Calculated properties

[r²SCAN] amorphous Ga-Zn-O with Ga:Zn = 2:1, O atom (bonded to 3 Ga; to 2 Ga and 1 Zn without the defect; 3.85 Å from the defect) at an O vacancy holding one H (charge -1; as H on metal; the missing O was bonded to 2 Ga and 1 Zn; nearest metals Ga at 1.4 Å, Zn at 1.8 Å, Ga at 2.2 Å, Ga at 3.1 Å and Ga at 3.2 Å) (remark: not checked against measurements; a learned potential made the glass; metals trap two of the electrons; without the cell's charged background, about 0.2 eV higher per unit of positive charge; with the core hole its sign may differ): initial-state chemical shift of the O 1s binding energy from its mean in the defect-free film = 0.51 eV, initial-state O 1s core-level shift (CLS) from the same atom's binding energy in the pristine structure = -0.37 eV